First-principles data

amorphous Al2O3 with 7.2 OH per nm², O atom (bonded to C and Si, and to Al of the surface) of intact adsorbed SiMe3(OMe), coverage 0.90 per nm² / r2SCAN ΔSCF on r2SCAN+rVV10 geometries (remark: its lab check passed, but had no case like this; one small patch, and a learned potential made the glass; the surface is metastable, as it has a lower form) / core-level O 1s binding energy (from the vacuum level of the adsorbate-free surface, calibrated to one measured line) 538.59 eV / core-level O 1s binding-energy shift (relative to the substrate's own line) 2.56 eV / initial-state part of the O 1s shift (relative to the substrate's own line) 2.19 eV / final-state (screening) part of the O 1s shift (relative to the substrate's own line) 0.37 eV
(101)-oriented α-cristobalite SiO2 with a single-silanol surface concentration of 4.9 × 10¹⁴ cm⁻², surface O atom (bonded to Si, and to Ta of the adsorbate; 0.3 Å below the adsorbate-free surface's top heavy atom) beside the adsorbed product of the step O-TaCl4* + AlMe3 → O-TaMeCl3* + AlMe2Cl (earlier: TaCl5 binds at O-H and loses Cl as HCl), coverage 0.61 per nm² / HSE06 ΔSCF on r2SCAN+rVV10 geometries (remark: its lab check passed, but had no case like this; the product may have lower forms) / core-level O 1s binding energy (from the vacuum level of the adsorbate-free surface, calibrated to one measured line) 537.75 eV / core-level O 1s binding-energy shift (relative to the substrate's own line) -0.20 eV
(-111)-oriented monoclinic HfO2 after surface hydroxylation (2.3 × 10¹⁴ terminal and 2.3 × 10¹⁴ bridging OH groups/cm²), surface O atom (bonded to 3 Hf, and to Hf of the adsorbate; 1.3 Å below the adsorbate-free surface's top heavy atom) beside the adsorbed product of the step O-Hf(OMe)3* + H2O → O-Hf(OH)(OMe)2* + MeOH (earlier: Hf(OMe)4 monomer binds at O-H and loses OMe as MeOH), coverage 0.76 per nm² / PBEsol ΔSCF on r2SCAN+rVV10 geometries (remark: its lab check passed, but had no case like this; the product may have lower forms) / core-level O 1s binding energy (from the vacuum level of the adsorbate-free surface, calibrated to one measured line) 535.47 eV / core-level O 1s binding-energy shift (relative to the substrate's own line) 0.13 eV
clean Si(100)-p(2×2) with buckled dimers, O atom (bonded to N, and to Si of the surface) of intact adsorbed Co(CO)3(NO), coverage 0.85 per nm² / HSE06 ΔSCF on r2SCAN+rVV10 geometries (remark: its lab check passed, but had no case like this; less sure, as electrons probably drifted into a level that the hole pulls down) / core-level O 1s binding energy (from the vacuum level of the adsorbate-free surface, calibrated to one measured line) 536.33 eV
clean surface of InGaZnO4 in the amorphous phase, O atom (bonded to Mo, and to Ga of the surface) of intact adsorbed MoO2Cl2, coverage 0.86 per nm² / HSE06 ΔSCF on r2SCAN+rVV10 geometries (remark: its lab check passed, but had no case like this; one small patch, and a learned potential made the glass; partly dissociated, with a bond stretched by over 18%; at best metastable, as a reacted form is lower; less sure, as electrons probably drifted into a level that the hole pulls down) / core-level O 1s binding energy (from the vacuum level of the adsorbate-free surface, calibrated to one measured line) 537.30 eV / core-level O 1s binding-energy shift (relative to the substrate's own line) 1.25 eV